Computed values

r²SCAN gives Ti2ScAlO6 (space group P4/mmm) a density of states within about 0.2 eV of the Fermi level of 0.461 states/eV per atom, a spin polarisation near the Fermi level of 100 % and a largest spin moment on one atom of 1.041 μB.

r²SCAN predicts that Nb2FeNiS2 (space group Pm) (remark: doubtful) has a density of states within about 0.2 eV of the Fermi level of 0.138 states/eV per atom.

GGA-PBEsol gives Pb2SiGe3 (space group Cm) (+2.4% uniaxial strain along [001]) a density of states within about 0.2 eV of the Fermi level of 0.113 states/eV per atom, an energy relative to the unstrained cell of 2.388 meV/atom and a uniaxial stress, positive in tension of 1.209 GPa.

GGA-PBEsol gives titanium monosilicide (space group Cmmm, No. 65) (-1.5% biaxial strain in the (001) plane) a density of states within about 0.2 eV of the Fermi level of 0.519 states/eV per atom, an energy relative to the unstrained cell of 4.601 meV/atom and a mean in-plane stress, positive in tension of -3.591 GPa.